Calculated properties

formula, symmetry, method, computed E_gap [eV]
GaZnAuSe3, "Cm, monoclinic", r²SCAN, 0.00
ordered K0.25Na0.75CN, "Pm, monoclinic", evGW0@r²SCAN, 10.30